Simulation summary

Task: estimate the HSE result for the (Be(C)–N(C)) defect complex in cubic diamond (C) (charge 0, spin 1/2, about Cs symmetry, nucleus: Be with 1 N at 1.62 Å and 3 C at 1.64 to 1.77 Å, part of the defect, 1.77 Å from the atom with the most spin).
Answer: net p spin on the atom (in its PAW sphere) 0.096 electrons

Q: What does r²SCAN+rVV10 give for In-substituted Zn₀.₆₇Mg₀.₃₃O in the rocksalt structure (cation-site occupancy: 12.5% In, 6.25% compensating vacancies) (zero stress, one Zn₂₃Mg₁₆In₆O₄₈ special quasirandom structure (SQS))?
A: The effective coordination number of O is 5.4 and the mean bond length of O is 2.118 Å.

Task: estimate the GGA-PBEsol result for the band of the O-H stretch of weakly hydrogen-bonded OH bonded to Si (one mode per cell) at the reacting site after the step O-HfI3* + H → O-HfI2* + HI (earlier: HfI4 binds at O-H and loses I as HI) on α-cristobalite SiO2(101) with 4.9 single silanols per nm² (1.6 nm² cell) (remark: not checked against measurements; the product may have lower forms).
Answer: infrared intensity (per cell, field normal to the surface) 180 km/mol

Q: What does RPBE//r²SCAN+rVV10 give for the reaction Cl* + AlMe2* → AlMe2Cl (ligand's removal by a reducing agent's fragment; following AlMe2Cl → AlMe2* + Cl*; the grafted Al is bonded to three Cu of the surface) on bare Cu(111) facet (A = 0.88 nm² per surface cell) (remark: not checked against measurements; no saddle was found)?
A: The overall barrier (largest rise from any state to a later one, desorption included) is 0.00 eV.

Q: What does RPBE//r²SCAN+rVV10 give for the reaction H2O(g) → O(surface) + H2(g) on 4H-SiC(000-1):H (one H per top C atom) following adsorption of 2.0 O per square nanometre (surface area of 0.98 nm² per cell) (remark: r2SCAN+rVV10 missed its lab check on metals; a rebuilt layer, which a real surface needn't reach; on the hexagonally stacked one of this polytype's two terraces)?
A: The mean reaction energy (from zero up to this coverage) is 0.67 eV.

Task: estimate the RPBE on r²SCAN geometries result for V at an Ru site in a-Ru₇₂B₂₈ (average over sites) (remark: the same calculation in r2SCAN missed its lab check; a learned potential made the glass; sites were chosen for an easy hop of the host's atom).
Answer: activation energy of the vacancy hop relative to Ru's own (barrier difference less binding) -0.11 eV

Q: What does RPBE on rescaled r²SCAN geometries give for the V_Zr–O complex in ZrSi₂ in Cmcm (remark: not checked against measurements)?
A: The log10 of the vacancies per host atom needed to trap half of the O (100 °C) is -10.4, the log10 of the vacancies per host atom needed to trap half of the O (400 °C) is -6.1 and the log10 of the vacancies per host atom needed to trap half of the O (800 °C) is -4.1.

Q: What does optB88-vdW//rev-vdW-DF2 give for the reaction CH4* → CH3* + H* on Si-terminated tetragonal MoSi2(112) precovered with 6.5 CH3 per nm² (in-plane cell area 1.24 nm²) (remark: the same calculation in rev-vdW-DF2 missed its lab check on clean surfaces' barriers; the surface itself rearranges; the layer has a lower arrangement that the search missed; may include a further rebuilding of the surface)?
A: The activation barrier from the adsorbed reactant is 2.12 eV.